ordered Hf0.5Ti0.5Br1.5Cl1.5 (P31m), 1:1 superlattice by r2SCAN+D3(BJ) → heat of formation -1.86 eV/atom
CuIrZr4 (P4/mmm) by r2SCAN+SOC → average volume per atom 19.5 Å^3/atom
MgHfZr (P21/m), 2 + 2 superlattice by DFT (r2SCAN) → average volume per atom 23.0 Å^3/atom
ordered Mn2FeAl0.5Ga0.5 (Pmmm), 1:1 superlattice by DFT (PBEsol) → average DOS within approximately ±0.4 eV of the Fermi level 0.900 states/eV per atom, spin polarization P close to the Fermi level 11.61 %, max. atomic spin moment ms 1.904 μ_B
AuCdTi4 (P4/mmm), 1:1 superlattice by DFT (r2SCAN) → heat of formation -0.23 eV/atom
Ga2PtNiZr8 (P422) by SevenNet-l3i5 (machine-learned potential) → heat of formation -0.47 eV/atom
MnRb2Br2Cl2 (Cmm2), 2:2 superlattice by DD-r2SCANH (remark: not the ground state) → max. atomic spin moment ms 4.643 μ_B
SiP, sheet, two layers, parallel, P over P by HSEsol → computed direct band gap 2.710 eV
CrMnB4 (P6/mmm), 2:2 superlattice by DFT (r2SCAN) (remark: doubtful) → incompressibility 216 GPa
VZrCN (Pmma) by HSE03+SOC → average volume per atom 10.6 Å^3/atom
La2ZrTiSi2 (P-4m2) by DFT (r2SCAN) → average volume per atom 23.9 Å^3/atom
AgRu4MoNb2 (P4/mmm) by rSCAN → average DOS within approximately ±0.4 eV of the Fermi level 0.779 states/eV per atom
Sn2FeTaLa (Cmme), 1:1 superlattice by SevenNet-l3i5 (machine-learned potential) → heat of formation -0.17 eV/atom
PtTaSe4 (P-3m1), 2:2 superlattice by r2SCAN+D3(BJ) → incompressibility 42 GPa
Cu2GeS3 (Imm2) by DFT (r2SCAN) → average volume per atom 18.3 Å^3/atom
Pt4La (I4/mmm) by DFT (r2SCAN) → unit-cell edge length a 6.449 Å, c lattice constant 4.615 Å, ρ 15.91 g/cm3, ⟨dNN⟩ 2.649 Å, mean separation ⟨d⟩ between lanthanum and its 8 closest neighbors 3.019 Å